We ran r2SCAN-D4//ωB97X-D3(BJ) on the gas-phase protolysis B(CH3)3 + HBr → BBr(CH3)2 + CH4 (remark: the same calculation in ωB97M-V missed its lab check on activation energies) and found that its activation enthalpy at 298 K (from separated reactants, singlet path) is 46.5 kJ/mol.

When the gas-phase formation of SiCl$_3$CH$_3$ and InH(CH$_3$)$_2$ from SiHCl$_3$ and In(CH$_3$)$_3$ via ligand exchange is calculated with ωB97M-V//ωB97X-D3(BJ) (remark: not checked against measurements), the activation enthalpy at 298 K (from separated reactants, singlet path) is 89.4 kJ/mol.